{"formula": "orthorhombic Bi24V2O41", "sg": "P222, no. 16", "case": "Y dopant on a vanadium site", "xc": "the study of a defect (r2SCAN, along one configuration coordinate)", "defect emission linewidth (FWHM) at T = 300 K [eV]": 0.64}
{"formula": "brownmillerite Sr2In2O5", "case": "Pd dopant on an In site", "xc": "the study of a defect (r2SCAN, along one configuration coordinate)", "defect emission linewidth (FWHM) at T = 300 K [eV]": 0.57, "HR factor of the defect": 19.2}
{"formula": "wurtz-stannite Ag2CdSiS4", "case": "Ti dopant on an Ag site", "xc": "the study of a defect (r2SCAN, along one configuration coordinate)", "defect emission linewidth (FWHM) at T = 300 K [eV]": 0.31, "HR factor of the defect": 7.6}
{"formula": "monoclinic Cu3Ga3Te4Se2", "sg": "C2, no. 5", "case": "Co dopant on a Cu site", "xc": "the study of a defect (r2SCAN+rVV10, along one configuration coordinate)", "defect emission linewidth (FWHM) at T = 300 K [eV]": 0.16}
{"formula": "monoclinic Ag2HgSiTe2Se2", "sg": "C2, no. 5", "case": "Bi dopant on a Te site", "xc": "the study of a defect (r2SCAN+rVV10, along one configuration coordinate)", "defect emission linewidth (FWHM) at T = 300 K [eV]": 0.26, "HR factor of the defect": 12.8}
{"formula": "marcasite FeTe2", "sg": "Pnnm", "case": "Pd on Fe's site", "xc": "the study of a defect (r2SCAN, along one configuration coordinate)", "defect emission linewidth (FWHM) at T = 300 K [eV]": 0.11}
{"formula": "orthorhombic MgP2", "sg": "Pna2_1, no. 33", "case": "Al dopant on a P site", "xc": "the study of a defect (r2SCAN, along one configuration coordinate)", "defect emission linewidth (FWHM) at T = 300 K [eV]": 0.32, "HR factor of the defect": 10.8}
{"formula": "monoclinic Cu2HgGeTeS3", "sg": "Cm, no. 8", "case": "Mo dopant on a Cu site", "xc": "the study of a defect (r2SCAN, along one configuration coordinate)", "defect emission linewidth (FWHM) at T = 300 K [eV]": 0.22, "HR factor of the defect": 9.7}
{"formula": "Sb16Se21S3", "sg": "P-1", "case": "Sn on Se's site", "xc": "the study of a defect (r2SCAN+rVV10, along one configuration coordinate)", "defect emission linewidth (FWHM) at T = 300 K [eV]": 0.31, "HR factor of the defect": 19.7}
{"formula": "tetragonal HgAl2Te4", "sg": "I-4, no. 82", "case": "Zn dopant on an Al site", "xc": "the study of a defect (r2SCAN+rVV10, along one configuration coordinate)", "defect emission linewidth (FWHM) at T = 300 K [eV]": 0.304, "HR factor of the defect": 19.2}
{"formula": "tetragonal Zn2GaPN4", "sg": "I-4, no. 82", "case": "Cr dopant on a Ga site", "xc": "the study of a defect (r2SCAN, along one configuration coordinate)", "defect emission linewidth (FWHM) at T = 300 K [eV]": 0.56, "HR factor of the defect": 7.6}
{"formula": "cassiterite (SnO2)", "case": "Y dopant on a Sn site", "xc": "the study of a defect (r2SCAN, along one configuration coordinate)", "defect emission linewidth (FWHM) at T = 300 K [eV]": 0.63, "HR factor of the defect": 21.3}